First-principles data

formula & case & theory & remark & result \\
\hline
amorphous SiO2 surface bearing 4.1 OH groups per nm² & reaction [C5H9O2]* + Ru(tmm)(CO)3 → [C5H9O2]Ru(tmm)(CO)2* + CO (Ru(tmm)(CO)3 = tricarbonyl(trimethylenemethane)ruthenium) at a full inhibitor layer of pivalic acid (bound by tBuCOOH + OH* → C5H9O2* + H2O; 2.8 per nm²), less one molecule per cell,, 1.45 nm² cell, gas at 10 Pa & transition-state theory on r2SCAN+rVV10 & not checked against measurements; an unconfirmed saddle; one patch of a glass that a learned potential made; the slab has a lower form; with estimated vibrations & log10(net TOF / s⁻¹) at 150 °C, without competing reactions -14.5; log10(net TOF / s⁻¹) at 250 °C, without competing reactions -11.9; log10(net TOF / s⁻¹) at 350 °C, without competing reactions -10.1 \\
bare W(110) & reaction [C6H5N]H* + Mo(NtBu)2(NMe2)2 → [C6H5N]Mo(NtBu)2(NMe2)* + HNMe2 (Mo(NtBu)2(NMe2)2 = bis(tert-butylimido)bis(dimethylamido)molybdenum) at a full inhibitor layer of aniline (bound by aniline → C6H6N* + ½ H2; 2.0 per nm²), 1.48 nm² cell, gas at 10 Pa & transition-state theory on r2SCAN+rVV10 & not checked against measurements; from a constrained structure, not a true saddle; with estimated vibrations & log10(net TOF / s⁻¹) at 150 °C, without competing reactions 2.9; log10(net TOF / s⁻¹) at 250 °C, without competing reactions 1.1; log10(net TOF / s⁻¹) at 350 °C, without competing reactions -0.1 \\
Si(100)-(2×1), with one H on each dimer atom & reaction aniline → NHPh* + H* (by N-H scission, opening one of the surface's Si-Si bonds), 1.18 nm² cell, gas at 10 Pa & transition-state theory on r2SCAN+rVV10 & this method missed its lab check on sticking probabilities; the product can fall back, so it assumes a further step that takes 1 s; the saddle covers only part of the step & log10(net TOF / s⁻¹) at 150 °C, without competing reactions -10.2; log10(net TOF / s⁻¹) at 250 °C, without competing reactions -8.5; log10(net TOF / s⁻¹) at 350 °C, without competing reactions -8.4; log10(net TOF / s⁻¹) at 450 °C, without competing reactions -9.0 \\
amorphous Al2O3 with 7.2 OH per nm² & reaction O-H* + Si2H6 → O-SiH3* + SiH4, 1.11 nm² cell, gas at 10 Pa & transition-state theory on rev-vdW-DF2//r2SCAN+rVV10 & this method missed its lab check on sticking probabilities; includes a surface proton's move; one patch of a glass that a learned potential made; other bonds change too; the slab has a lower form & log10(net TOF / s⁻¹) at 150 °C, without competing reactions -5.9; log10(net TOF / s⁻¹) at 250 °C, without competing reactions -4.8; log10(net TOF / s⁻¹) at 350 °C, without competing reactions -4.0; log10(net TOF / s⁻¹) at 450 °C, without competing reactions -3.5 \\
amorphous Si3N4 with surface densities of 4.3 NH2 and 4.3 NH per nm² & reaction [C11H19O2]* + Ru(tmm)(CO)3 → [C11H19O2]Ru(tmm)(CO)2* + CO (Ru(tmm)(CO)3 = tricarbonyl(trimethylenemethane)ruthenium) at a full inhibitor layer of 2,2,6,6-tetramethyl-3,5-heptanedione (enol) (bound by Hthd + NH2* → C11H19O2* + NH3; 1.7 per nm²), less one molecule per cell,, 1.16 nm² cell, gas at 10 Pa & transition-state theory on rev-vdW-DF2//r2SCAN+rVV10 & not checked against measurements; an unconfirmed saddle; its edge-sharing tetrahedra may be unusually reactive; one patch of a glass that a learned potential made; the reference layer relaxed to a lower form; the slab has a lower form; with estimated vibrations & log10(net TOF / s⁻¹) at 150 °C, without competing reactions -19.7; log10(net TOF / s⁻¹) at 250 °C, without competing reactions -16.0; log10(net TOF / s⁻¹) at 350 °C, without competing reactions -13.4 \\
amorphous HfO2 surface bearing 6.7 OH groups per nm² & reaction O-H* + ZrCp(NMe2)3 → O-Zr(C5H5)(NMe2)2* + HNMe2 (ZrCp(NMe2)3 = (cyclopentadienyl)tris(dimethylamido)zirconium), 1.19 nm² cell, gas at 10 Pa & transition-state theory on rev-vdW-DF2//r2SCAN+rVV10 & this method missed its lab check on sticking probabilities; an upper limit; includes a rearrangement of the surface; no saddle was found; one patch of a glass that a learned potential made & log10(net TOF / s⁻¹) at 150 °C, without competing reactions 4.2; log10(net TOF / s⁻¹) at 250 °C, without competing reactions 4.1; log10(net TOF / s⁻¹) at 350 °C, without competing reactions 3.9; log10(net TOF / s⁻¹) at 450 °C, without competing reactions 3.2 \\
Cu2O(100) with bridging OH at an areal density of 5.6/nm², standing in for copper's native oxide & reaction AlMe3 → C3H8Al* + H* (by C-H scission; AlMe3 = trimethylaluminium), 1.43 nm² cell, gas at 10 Pa & transition-state theory on optB88-vdW//r2SCAN+rVV10 & r2SCAN+rVV10 missed its lab check on sticking probabilities; a by-product's leaving isn't counted; a lower path may exist; the product can fall back, so it assumes a further step that takes 1 s; with estimated vibrations & log10(net TOF / s⁻¹) at 150 °C, without competing reactions -5.9; log10(net TOF / s⁻¹) at 250 °C, without competing reactions -6.6; log10(net TOF / s⁻¹) at 350 °C, without competing reactions -7.8; log10(net TOF / s⁻¹) at 450 °C, without competing reactions -8.7 \\
disordered RuO2/Ru(0001) with 3.8 OH nm⁻², a stand-in for ruthenium's native oxide & reaction Ru(EtCp)2 → C14H17Ru* + H* (by C-H scission; Ru(EtCp)2 = bis(ethylcyclopentadienyl)ruthenium) at a full inhibitor layer of (dimethylamino)trimethylsilane (bound by SiMe3(NMe2) + H* → SiC3H9* + C2H7N; 2.5 per nm²), 1.57 nm² cell, gas at 10 Pa & transition-state theory on optB88-vdW//r2SCAN+rVV10 & not checked against measurements; a product has no bond to the surface, and might desorb; from a constrained structure, not a true saddle; its electronic state is in doubt; one patch of a glass that a learned potential made; the product can fall back, so it assumes a further step that takes 1 s; with estimated vibrations & log10(net TOF / s⁻¹) at 150 °C, without competing reactions -31.5; log10(net TOF / s⁻¹) at 250 °C, without competing reactions -28.4; log10(net TOF / s⁻¹) at 350 °C, without competing reactions -26.3 \\
hydroxylated m-ZrO2(-111) with 4.5 bridging OH/nm² & reaction C4H9O2* + H* → C4H10O2 at a full inhibitor layer of butanal (bound by butanal + H* → C4H9O*; 3.0 per nm²), 1.33 nm² cell & transition-state theory on HSE06-D3(BJ)//r2SCAN+rVV10 & r2SCAN+rVV10 missed its lab check on layers' densities and losses; the reference surface relaxed to a lower form & log10(net TOF / s⁻¹) at 150 °C, without competing reactions -10.6; log10(net TOF / s⁻¹) at 250 °C, without competing reactions -5.0; log10(net TOF / s⁻¹) at 350 °C, without competing reactions -1.2; log10(net TOF / s⁻¹) at 450 °C, without competing reactions 1.5 \\
bare Mo(110) & reaction [C4H9S]* + MoCp2H2 → H* + [C4H9S]MoH(C5H5)2 (MoCp2H2 = bis(cyclopentadienyl)dihydridomolybdenum) at a full inhibitor layer of butanethiol (bound by BuSH → C4H9S* + ½ H2; 5.9 per nm²), 1.54 nm² cell, gas at 10 Pa & transition-state theory on r2SCAN+rVV10 & not checked against measurements; a higher saddle may lie on the way; from a constrained structure, not a true saddle; other bonds change too; the top may be a constrained point on the way into the layer; with estimated vibrations & log10(net TOF / s⁻¹) at 150 °C, without competing reactions -57.1; log10(net TOF / s⁻¹) at 250 °C, without competing reactions -46.4; log10(net TOF / s⁻¹) at 350 °C, without competing reactions -39.1 \\
O-Ru(EtCp)* on amorphous Ta2O5 (4.7 OH nm⁻²) formed from Ru(EtCp)2 and O-H* by EtCpH elimination & reaction Ru(EtCp)* + H2 → RuH(EtCp)* + H* (with that H on an atom that held the fragment), 1.27 nm² cell, gas at 10 Pa & transition-state theory on r2SCAN+rVV10 & not checked against measurements; one patch of a glass that a learned potential made; the adsorbed molecule has a nearly broken bond; the product can fall back, so it assumes a further step that takes 1 s; the slab has a lower form & log10(net TOF / s⁻¹) at 150 °C, without competing reactions -14.1; log10(net TOF / s⁻¹) at 250 °C, without competing reactions -13.5; log10(net TOF / s⁻¹) at 350 °C, without competing reactions -13.0; log10(net TOF / s⁻¹) at 450 °C, without competing reactions -12.7 \\
pristine Cu(111) & reaction RuO4 → RuO3* + O* at a full inhibitor layer of ethanol (bound by EtOH → C2H5O* + ½ H2; 4.7 per nm²), less one molecule per cell,, 1.48 nm² cell, gas at 10 Pa & transition-state theory on rev-vdW-DF2//r2SCAN+rVV10 & not checked against measurements; an unconfirmed saddle; its electronic state is in doubt; the inhibitors move aside, over an unknown barrier; the product can fall back, so it assumes a further step that takes 1 s; with estimated vibrations & log10(net TOF / s⁻¹) at 150 °C, without competing reactions -2.6; log10(net TOF / s⁻¹) at 250 °C, without competing reactions -2.0; log10(net TOF / s⁻¹) at 350 °C, without competing reactions -1.5 \\